Computed values

Calculations on the reaction MoCl5 → MoCl4* + Cl* at a full inhibitor layer of methanethiol (bound by MeSH → CH3S* + ½ H2; 6.2 per nm²), less one molecule per cell, on pristine (100) surface of TiN (1.78 nm² supercell, gas pressure 10 Pa) with transition-state theory on optB88-vdW//r²SCAN+rVV10 (remark: not checked against measurements; from a constrained structure, not a true saddle; other bonds change too; the rate leaves out the wait in a deeper state, so may be far too fast; the top may be a constrained point on the way into the layer; with estimated vibrations) yield a log10 of the reverse rate constant in s⁻¹ at 400 °C of 7.3.
With transition-state theory on optB88-vdW//r²SCAN+rVV10, we obtain for the reaction O-H* + SiH2(NEt2)2 → O-SiH2(NEt2)* + HNEt2 (SiH2(NEt2)2 = bis(diethylamino)silane) at a full inhibitor layer of (dimethylamino)trimethylsilane (bound by SiMe3(NMe2) + H* → SiC3H9* + C2H7N; 0.7 per nm²) on methylated amorphous SiO2 with 2.8 Si-CH3/nm² and 1.4 OH/nm² (model of SiOCH) (1.45 nm² supercell, gas pressure 10 Pa) (remark: not checked against measurements; a higher saddle may lie on the way; an unconfirmed saddle; one patch of a glass that a learned potential made; the by-product is still bonded; the slab may have a lower form; with estimated vibrations) a log10 of the reverse rate constant in s⁻¹ at 250 °C of 4.6.
With transition-state theory on rev-vdW-DF2//r²SCAN+rVV10, we obtain for the reaction [C4H10O3P]* + MoCl5 → Cl* + [C4H10O3P]MoCl4* at a full inhibitor layer of butylphosphonic acid (bound by BuPO3H2 → PC4H10O3* + ½ H2; 5.4 per nm²), less one molecule per cell, on bare W(110) surface (1.48 nm² supercell, gas pressure 10 Pa) (remark: not checked against measurements; from a constrained structure, not a true saddle; the reference layer relaxed to a lower form; the top may be a constrained point on the way into the layer; with estimated vibrations) a log10 of the reverse rate constant in s⁻¹ at 400 °C of 7.5.
With transition-state theory on r²SCAN+rVV10, we obtain for the reaction CH3O3S* → CH3* + O3S* at a full inhibitor layer of methanesulfonic acid (bound by MeSO3H → CH3SO3* + ½ H2; 5.7 per nm²) on bare Ru(0001) surface (simulation cell cross-section 1.57 nm²) (remark: this method missed its lab check on layers' densities and losses; a product that is written as adsorbed lies loose; the products may lie far above their lowest places) a log10 of the reverse rate constant in s⁻¹ at 250 °C of 12.0.
With transition-state theory on r²SCAN+rVV10, we obtain for the reaction HfI4 → HfI3* + I* at a full inhibitor layer of butanethiol (bound by BuSH → C4H9S* + ½ H2; 6.1 per nm²) on bare Cu(111) (1.48 nm² cell, gas at 10 Pa) (remark: not checked against measurements; a higher saddle may lie on the way; a product has no bond to the surface, and might desorb; an inhibitor lifts off the surface, over an unknown barrier; an unconfirmed saddle; includes a rearrangement of the surface; the inhibitors move aside, over an unknown barrier; with estimated vibrations) a log10 of the reverse rate constant in s⁻¹ at 250 °C of -4.6.
Calculations on the reaction H2 → H* + H* on bare Co(0001) surface (0.84 nm² supercell, gas pressure 10 Pa) with transition-state theory on rev-vdW-DF2//r²SCAN+rVV10 (remark: r2SCAN+rVV10 missed its lab check on barriers) yield a log10 of the reverse rate constant in s⁻¹ at 250 °C of 7.7 and a log10 of the reaction probability at 250 °C of 0.0.
With transition-state theory on optB88-vdW//r²SCAN+rVV10, we obtain for the reaction C4H7O* → C3H7* + CO* at a full inhibitor layer of butanoic acid (bound by nPrCOOH → C4H7O* + O* + ½ H2; 3.9 per nm²) on bare Mo(110) surface (simulation cell cross-section 1.54 nm²) (remark: r2SCAN+rVV10 missed its lab check on layers' densities and losses; the products may lie far above their lowest places) a log10 of the reverse rate constant in s⁻¹ at 250 °C of 13.0.
With transition-state theory on optB88-vdW//r²SCAN+rVV10, we obtain for the reaction N-H* + Hf(NEtMe)4 → N-Hf(NEtMe)3* + HNEtMe (Hf(NEtMe)4 = tetrakis(ethylmethylamido)hafnium) at a full inhibitor layer of butanal (bound by butanal → C4H8O*; 0.9 per nm²) on a-Si3N4 with 4.3 NH2/nm² and 4.3 NH/nm² (1.16 nm² supercell, gas pressure 10 Pa) (remark: not checked against measurements; its edge-sharing tetrahedra may be unusually reactive; one patch of a glass that a learned potential made; the slab has a lower form; with estimated vibrations) a log10 of the reverse rate constant in s⁻¹ at 250 °C of 7.9 and a log10 of the reaction probability at 250 °C of -0.4.
Calculations on the reaction O-H* + Hf(NEtMe)4 → O-Hf(NEtMe)3* + HNEtMe (Hf(NEtMe)4 = tetrakis(ethylmethylamido)hafnium) at a full inhibitor layer of aniline (bound by aniline + OH* → C6H6N* + H2O; 4.2 per nm²) on amorphous HfO2 film surface with an areal OH density of 6.7/nm² (1.19 nm² supercell, gas pressure 10 Pa) with transition-state theory on rev-vdW-DF2//r²SCAN+rVV10 (remark: not checked against measurements; a surface atom is drawn up, over an unknown barrier; an unconfirmed saddle; one patch of a glass that a learned potential made; with estimated vibrations) yield a log10 of the reverse rate constant in s⁻¹ at 250 °C of 0.5 and a log10 of the reaction probability at 250 °C of -26.4.
With transition-state theory on rev-vdW-DF2//r²SCAN+rVV10, we obtain for the reaction O-H* + GaMe3 → O-GaMe2* + CH4 (GaMe3 = trimethylgallium) on amorphous Al2O3 with 7.2 OH per nm² (1.11 nm² cell, gas at 10 Pa) (remark: this method missed its lab check on sticking probabilities; one patch of a glass that a learned potential made; the slab has a lower form) a log10 of the reverse rate constant in s⁻¹ at 250 °C of -3.3 and a log10 of the reaction probability at 250 °C of 0.0.
With transition-state theory on r²SCAN+rVV10, we obtain for the reaction Hf(NMe2)4 → C8H23HfN4* + H* (by C-H scission; Hf(NMe2)4 = tetrakis(dimethylamido)hafnium) at a full inhibitor layer of butanethiol (bound by BuSH → C4H9S* + H*; 5.1 per nm²) on clean C54-TiSi2(001) surface (1.57 nm² supercell, gas pressure 10 Pa) (remark: not checked against measurements; a higher saddle may lie on the way; a product has no bond to the surface, and might desorb; an unconfirmed saddle; the slab has a lower form; with estimated vibrations) a log10 of the reverse rate constant in s⁻¹ at 250 °C of -1.9.